Computed values

Task: estimate the HISS result for a (001)-oriented surface of orthorhombic Ag2ZnF5 (space group Cmcm) (15.9 Å thick film).
Answer: calculated band gap 0.00 eV

Task: estimate the r2SCAN result for Al5AsTe2Se2 (space group Immm).
Answer: calculated band gap 0.00 eV

Q: What does HSE06 give for rhombohedral Ba4ZrTa2RuO12 (space group R-3m)?
A: The calculated band gap is 2.43 eV.

Task: estimate the r2SCAN result for monoclinic Ag5Al3 (space group C2/m).
Answer: calculated band gap 0.00 eV

Q: What does HSE06 give for a (11-20)-oriented surface of trigonal YbZn2As2 (space group P-3m1) (8.3 Å thick film)?
A: The calculated band gap is 1.21 eV.

Q: What does PBEsol give for a (100)-oriented surface of orthorhombic La2Rh2Pd (space group Immm) (9.1 Å thick film)?
A: The calculated band gap is 0.00 eV.

Q: What does r2SCAN+D3(BJ) give for a 2D slab of monoclinic YHSe2 (space group P2_1/m) (layer count 1)?
A: The calculated band gap is 2.16 eV.

Task: estimate the HSE06 result for the (010) surface of Sr2Ir2CuSi3 (space group Amm2) (8.4 Å film).
Answer: calculated band gap 0.00 eV